First-principles data

## Cl6 K2 Rb1 Ti1 (R$\bar{3}$, #148)
r²SCAN+D3(BJ)-ATM results
largest local spin magnetic moment μ$_{spin}$: 0.877 μ_B

## Ce1 Cl1 Te1, slab cut parallel to the (001) plane, around 8 angstroms thick, outermost tellurium swapped out for selenium
DFT (LDA) results
largest local spin magnetic moment μ$_{spin}$: 0.971 μ_B

## wolframite-type ScTaO$_{4}$, Se-for-Sc substitution, on 1 of 4 sublattice sites
hybrid DFT (HSE06) results
remark: doubtful: the result may have an error that comes from the set-up or the analysis
largest local spin magnetic moment μ$_{spin}$: 0.273 μ_B

## CsRb3Gd4Se8 (R-3m)
hybrid DFT (HSE06) results
largest local spin magnetic moment μ$_{spin}$: 6.872 μ_B

## C1 N2 Nd2 O2 (P$\bar{3}$m1, #164)
DFT (r2SCAN) results
largest local spin magnetic moment μ$_{spin}$: 2.897 μ_B

## Cu1 F4 Sr1 (I4/mcm, #140), neutral vacancy on the F sublattice, supercell size: 24 atoms
DFT (r2SCAN) results
largest local spin magnetic moment μ$_{spin}$: 0.750 μ_B

## Se5 V1 (Cmcm, #63)
r²SCAN+SOC results
largest local spin magnetic moment μ$_{spin}$: 1.288 μ_B
magnitude of the largest atomic orbital magnetic moment: 0.008 μ_B

## Mn1 Na2 Se4 Sn1 (P$\bar{4}$, #81)
DFT-PBEsol results
largest local spin magnetic moment μ$_{spin}$: 4.113 μ_B